AgSb3S5 [C2/m]
functional: r2SCAN shifted to the HSE06 gap
refractive index at long wavelengths: 3.95
electronic permittivity: 15.6
refractive index at 589 nm: 4.69
birefringence at long wavelengths: 0.493
birefringence at 589 nm: 0.897
onset of direct absorption at 1 per μm: 1.01 eV

Eu₃BiV₄O₁₆ [C222]
functional: DFT-r2SCAN
hole mass (along a): 3.6 m_e
hole mass (along b): 5.1 m_e
hole mass (along c): 6.2 m_e

Li₃Np₃TiS₈ [R3̄m]
functional: DFT-r2SCAN
magnetic moment: 0.80 μB/atom

CeCuMgS3 [P21/m]
functional: r2SCAN shifted to the HSE06 gap
calculated onset above band gap: 0.07 eV
onset of direct absorption at 10 per μm: 2.04 eV
direct absorption at 589 nm: 7.4 per μm
efficiency of an ideal solar cell 0.5 μm thick by direct absorption: 26.4 %